DFT results

C32H28CaO14PbS4 in C2/m, No. 12, (010) surface, terminated by 2 O (out of C2O2), with S (out of C2S), 2 H, 2 C (out of C2S), 2 C, 2 H, 2 C (out of C2O2) and 2 C beneath, from the bulk band edges by r2SCAN+rVV10 => valence band maximum below the vacuum level 7.41 eV
CaNi4O8 in R-3m, No. 166, (01-12) surface, terminated by 2 O, with CaNi2 beneath, from the bulk band edges by DFT-HSE06 => valence band maximum below the vacuum level 5.97 eV
rhombohedral chromium tribromide, (0001) surface, terminated by 3 Br, with 2 Cr beneath, from the bulk band edges by DFT-HSE06 => valence band maximum below the vacuum level 7.51 eV
Zr3SnO8 in P-43m, No. 215, (111) surface, terminated by 3 O, with O beneath, from the bulk band edges by DFT-r2SCAN => valence band maximum below the vacuum level 7.27 eV